GeHfN4Si (Cm); rVV10 (remark: doubtful: it includes the strain energy of another functional's geometry); energy of mixing from HfGe2N4 and HfSi2N4 in the R3m structure 18.49 meV/atom